Ag(111)–Mg2SiO4(100) (olivine structure) interface / r2SCAN+rVV10 with HSE06 band edges / n-type Schottky barrier height 3.69 eV